Calculated properties

[HSE06] Sr₃BaS₄ (P4/mmm), (110) face, t_film = 9.1 Å: computed bandgap energy = 3.36 eV